Simulation summary

Q: What does r²SCAN give for Rh (Fm-3m) (in uniaxial strain normal to (100), lateral lattice held) (remark: run without spin, though a magnetic state lies lower at the highest stress)?
A: The stiffness of the softest long-wavelength acoustic wave (at 6% tensile strain) is 93.1 GPa and the stiffness of the softest long-wavelength acoustic wave (at 9% tensile strain) is 79.2 GPa.

Task: estimate the r²SCAN result for silicon(IV) oxide (#152) (α-quartz structure, in uniaxial strain normal to (10-10), lateral lattice held).
Answer: stiffness of the softest long-wavelength acoustic wave (at 36% tensile strain) 12.8 GPa

Q: What does r2SCAN+rVV10 give for carbon (#194) (graphitic structure, in tension along [0001], other stresses relaxed)?
A: The stiffness of the softest long-wavelength acoustic wave (at 12.5% tensile strain) is -1.0 GPa.

Task: estimate the r²SCAN result for titanium(III) nitride (#225) (under a constant hydrostatic tension of 2 GPa, in tension along [111], other stresses relaxed, stress and strain counted from the hydrostatic state).
Answer: stiffness of the softest long-wavelength acoustic wave (at 10% tensile strain) 110.0 GPa and stiffness of the softest long-wavelength acoustic wave (at 12.5% tensile strain) 82.0 GPa